Computed values

r2SCAN+rVV10 run on 5-atom Pd cluster on TiN(111) terminated by a complete F layer at the positions of the next N layer, lowest form found, unreacted with the surface (remark: this method missed its lab check; rests on an intact structure that is metastable against reacting with the surface; an idealized termination) finished: Eb = [n E_adatom/slab − E_cluster/slab − (n − 1) E_slab]/n = 1.11 eV, ΔE for detaching one adatom to infinite separation on the surface = 1.54 eV, per-atom atomisation energy of the adsorbed cluster into gas-phase atoms, leaving the clean slab = 2.22 eV, splitting energy into 3-atom + 2-atom adsorbed clusters = 3.86 eV
PBEsol run on 6-atom Zn cluster on CH3-covered Si(111) with full coverage of one CH3 on each top-layer Si atom, lowest form found, unreacted with the surface (remark: the same calculation in r2SCAN+rVV10 missed its lab check; may include a change of the surface itself; a larger cell may hold a lower, longer shape) finished: Eb = [n E_adatom/slab − E_cluster/slab − (n − 1) E_slab]/n = 0.38 eV, ΔE for detaching one adatom to infinite separation on the surface = 0.48 eV, formation energy per atom with respect to bulk metal = 1.16 eV, per-atom atomisation energy of the adsorbed cluster into gas-phase atoms, leaving the clean slab = 0.42 eV, splitting energy into 4-atom + 2-atom adsorbed clusters = 0.66 eV, splitting energy into 3-atom + 3-atom adsorbed clusters = 1.08 eV
rev-vdW-DF2 run on Pt2 cluster adsorbed on monolayer MoTe2, lowest form found, unreacted with the surface (remark: the same calculation in r2SCAN+rVV10 missed its lab check) finished: Eb = [n E_adatom/slab − E_cluster/slab − (n − 1) E_slab]/n = -0.01 eV, ΔE for detaching one adatom to infinite separation on the surface = -0.02 eV, formation energy per atom with respect to bulk metal = 2.40 eV
RPBE run on supported Zn_2 cluster on bare RuO2(110), lowest form found, unreacted with the surface (remark: the same calculation in r2SCAN+rVV10 missed its lab check; the slab's magnetism may be an artefact) finished: Eb = [n E_adatom/slab − E_cluster/slab − (n − 1) E_slab]/n = 0.51 eV, ΔE for detaching one adatom to infinite separation on the surface = 1.03 eV, formation energy per atom with respect to bulk metal = -0.28 eV, per-atom atomisation energy of the adsorbed cluster into gas-phase atoms, leaving the clean slab = 1.02 eV
r2SCAN+rVV10 run on 5-atom palladium cluster on the (111) surface of aluminum, lowest form found, unreacted with the surface (remark: this method missed its lab check; a larger cell may hold a lower, longer shape; rests on an intact structure that is metastable against reacting with the surface) finished: Eb = [n E_adatom/slab − E_cluster/slab − (n − 1) E_slab]/n = 0.22 eV, ΔE for detaching one adatom to infinite separation on the surface = 0.33 eV, per-atom atomisation energy of the adsorbed cluster into gas-phase atoms, leaving the clean slab = 4.81 eV, splitting energy into 3-atom + 2-atom adsorbed clusters = 0.45 eV
r2SCAN+rVV10 run on 5-atom palladium cluster on the (111) surface of rhodium, lowest form found, unreacted with the surface (remark: this method missed its lab check; the program warned about an electronic state; the slab's magnetism may be an artefact) finished: Eb = [n E_adatom/slab − E_cluster/slab − (n − 1) E_slab]/n = 0.40 eV, per-atom atomisation energy of the adsorbed cluster into gas-phase atoms, leaving the clean slab = 4.11 eV, splitting energy into 3-atom + 2-atom adsorbed clusters = 0.89 eV
r2SCAN+rVV10 run on cluster of 6 iron atoms on an octahedrally coordinated (1T) PtSe2 monolayer, lowest form found, unreacted with the surface (remark: this method missed its lab check; a larger cell may hold a lower, longer shape; rests on an intact structure that is metastable against reacting with the surface) finished: Eb = [n E_adatom/slab − E_cluster/slab − (n − 1) E_slab]/n = 0.88 eV, ΔE for detaching one adatom to infinite separation on the surface = 1.36 eV, formation energy per atom with respect to bulk metal = 1.82 eV, per-atom atomisation energy of the adsorbed cluster into gas-phase atoms, leaving the clean slab = 3.06 eV, splitting energy into 3-atom + 3-atom adsorbed clusters = 2.30 eV
RPBE run on a 3-atom Ti cluster on bare β-Mo2N(001), lowest form found, unreacted with the surface (remark: the same calculation in r2SCAN+rVV10 missed its lab check) finished: Eb = [n E_adatom/slab − E_cluster/slab − (n − 1) E_slab]/n = 0.42 eV
HSE06+D3(BJ)//r2SCAN+rVV10 run on supported Pd_2 cluster on bare GaAs(110), lowest form found, unreacted with the surface (remark: the same calculation in r2SCAN+rVV10 missed its lab check; an atom lies within the surface) finished: Eb = [n E_adatom/slab − E_cluster/slab − (n − 1) E_slab]/n = -0.15 eV, ΔE for detaching one adatom to infinite separation on the surface = -0.31 eV, per-atom atomisation energy of the adsorbed cluster into gas-phase atoms, leaving the clean slab = 3.35 eV
HSE06+D3(BJ)//r2SCAN+rVV10 run on a 6-atom Sn cluster on bare β-Si3N4(0001), lowest form found, unreacted with the surface (remark: the same calculation in r2SCAN+rVV10 missed its lab check; the surface is metastable, as it has a lower form) finished: Eb = [n E_adatom/slab − E_cluster/slab − (n − 1) E_slab]/n = 0.49 eV, per-atom atomisation energy of the adsorbed cluster into gas-phase atoms, leaving the clean slab = 4.63 eV, splitting energy into 4-atom + 2-atom adsorbed clusters = 0.87 eV
r2SCAN+rVV10 run on supported Fe_4 cluster on bare GaN(10-10), lowest form found, unreacted with the surface (remark: this method missed its lab check; the intact adatom is only metastable; rests on an intact structure that is metastable against reacting with the surface; the flat form isn't level) finished: Eb = [n E_adatom/slab − E_cluster/slab − (n − 1) E_slab]/n = 0.58 eV, ΔE for detaching one adatom to infinite separation on the surface = 1.02 eV
r2SCAN+rVV10 run on Re_2 on hydroxylated m-HfO2(-111) (2.3 terminal and 2.3 bridging OH groups per nm²), lowest form found, including any reaction with the surface (remark: this method missed its lab check; may include a change of the surface itself; it reacts with the surface, and a lower structure may well be missing) finished: Eb = [n E_adatom/slab − E_cluster/slab − (n − 1) E_slab]/n = 1.76 eV
r2SCAN+rVV10 run on supported Cu_2 cluster on bare c-TaN(100) with a distorted substrate, lowest form found, unreacted with the surface (remark: this method missed its lab check; the slab's magnetism may be an artefact; a cluster changed between flat and heaped in this method; the heaped form may be barely stable, or a saddle; a soft, vacancy-free slab, unlike the real crystal) finished: Eb = [n E_adatom/slab − E_cluster/slab − (n − 1) E_slab]/n = 0.43 eV, ΔE for detaching one adatom to infinite separation on the surface = 0.85 eV
rev-vdW-DF2 run on cluster of 3 Zn atoms on pristine, unpassivated wurtzite ZnO(10-10), lowest form found, unreacted with the surface (remark: the same calculation in r2SCAN+rVV10 missed its lab check; a cluster changed between flat and heaped in this method; the flat form isn't level) finished: Eb = [n E_adatom/slab − E_cluster/slab − (n − 1) E_slab]/n = -0.07 eV, formation energy per atom with respect to bulk metal = 0.39 eV, per-atom atomisation energy of the adsorbed cluster into gas-phase atoms, leaving the clean slab = 0.72 eV
rev-vdW-DF2 run on 2-atom Co cluster on the bare m-ZrO2(-111) surface, lowest form found, unreacted with the surface (remark: the same calculation in r2SCAN+rVV10 missed its lab check; rests on an intact structure that is metastable against reacting with the surface) finished: Eb = [n E_adatom/slab − E_cluster/slab − (n − 1) E_slab]/n = 0.93 eV, ΔE for detaching one adatom to infinite separation on the surface = 1.87 eV
r2SCAN+rVV10 run on Al_2 cluster on the bare CoSi2(111) surface, Si-Co-Si trilayer termination, lowest form found, unreacted with the surface (remark: this method missed its lab check) finished: Eb = [n E_adatom/slab − E_cluster/slab − (n − 1) E_slab]/n = -0.76 eV, ΔE for detaching one adatom to infinite separation on the surface = -1.51 eV, formation energy per atom with respect to bulk metal = -0.27 eV, per-atom atomisation energy of the adsorbed cluster into gas-phase atoms, leaving the clean slab = 4.01 eV
rev-vdW-DF2 run on a 3-atom Sb cluster on bare MgO(100), lowest form found, unreacted with the surface (remark: the same calculation in r2SCAN+rVV10 missed its lab check; the flat form isn't level) finished: Eb = [n E_adatom/slab − E_cluster/slab − (n − 1) E_slab]/n = 1.53 eV, ΔE for detaching one adatom to infinite separation on the surface = 2.13 eV, per-atom atomisation energy of the adsorbed cluster into gas-phase atoms, leaving the clean slab = 2.23 eV
PBEsol run on supported In_2 cluster on bare TiC(100), lowest form found, unreacted with the surface (remark: the same calculation in r2SCAN+rVV10 missed its lab check) finished: Eb = [n E_adatom/slab − E_cluster/slab − (n − 1) E_slab]/n = 0.08 eV, ΔE for detaching one adatom to infinite separation on the surface = 0.17 eV, per-atom atomisation energy of the adsorbed cluster into gas-phase atoms, leaving the clean slab = 2.36 eV
r2SCAN+rVV10 run on 6-atom iron cluster on the (0001) surface of cobalt, lowest form found, unreacted with the surface (remark: this method missed its lab check) finished: Eb = [n E_adatom/slab − E_cluster/slab − (n − 1) E_slab]/n = 0.28 eV, ΔE for detaching one adatom to infinite separation on the surface = 0.33 eV, formation energy per atom with respect to bulk metal = 0.52 eV, per-atom atomisation energy of the adsorbed cluster into gas-phase atoms, leaving the clean slab = 4.37 eV, splitting energy into 4-atom + 2-atom adsorbed clusters = 0.58 eV, splitting energy into 3-atom + 3-atom adsorbed clusters = 0.42 eV
r2SCAN+rVV10 run on cluster of 6 rhenium atoms on an octahedrally coordinated (1T) HfS2 monolayer, lowest form found, unreacted with the surface (remark: this method missed its lab check; a much lower form may have been missed; rests on an intact structure that is metastable against reacting with the surface; the program warned about an electronic state; the flat form isn't level) finished: Eb = [n E_adatom/slab − E_cluster/slab − (n − 1) E_slab]/n = 1.15 eV, formation energy per atom with respect to bulk metal = 2.96 eV, per-atom atomisation energy of the adsorbed cluster into gas-phase atoms, leaving the clean slab = 5.00 eV, splitting energy into 4-atom + 2-atom adsorbed clusters = 4.31 eV
r2SCAN+rVV10 run on supported Sb_3 cluster on bare RuAl(110), lowest form found, unreacted with the surface (remark: this method missed its lab check; the program warned about an electronic state; the slab's magnetism may be an artefact) finished: Eb = [n E_adatom/slab − E_cluster/slab − (n − 1) E_slab]/n = 0.00 eV, ΔE for detaching one adatom to infinite separation on the surface = -0.03 eV, per-atom atomisation energy of the adsorbed cluster into gas-phase atoms, leaving the clean slab = 4.35 eV
r2SCAN+rVV10 run on 6-atom antimony cluster on the (111) surface of silver, lowest form found, unreacted with the surface (remark: this method missed its lab check; a larger cell may hold a lower, longer shape) finished: Eb = [n E_adatom/slab − E_cluster/slab − (n − 1) E_slab]/n = 0.42 eV, ΔE for detaching one adatom to infinite separation on the surface = 0.34 eV, per-atom atomisation energy of the adsorbed cluster into gas-phase atoms, leaving the clean slab = 3.11 eV, splitting energy into 4-atom + 2-atom adsorbed clusters = 0.29 eV, splitting energy into 3-atom + 3-atom adsorbed clusters = 0.00 eV
r2SCAN+rVV10 run on supported Cu_4 cluster on bare IrO2(110), lowest form found, unreacted with the surface (remark: this method missed its lab check; may include a change of the surface itself; the thin slab distorts) finished: Eb = [n E_adatom/slab − E_cluster/slab − (n − 1) E_slab]/n = 0.54 eV, ΔE for detaching one adatom to infinite separation on the surface = 1.01 eV
rev-vdW-DF2 run on a 5-atom Sb cluster on α-cristobalite SiO2(101) with 2.4 OSiMe3 and 2.4 OH per nm², lowest form found, unreacted with the surface (remark: the same calculation in r2SCAN+rVV10 missed its lab check; an atom lies within the surface; includes the cost of raising sunken adatoms to the surface) finished: Eb = [n E_adatom/slab − E_cluster/slab − (n − 1) E_slab]/n = 2.14 eV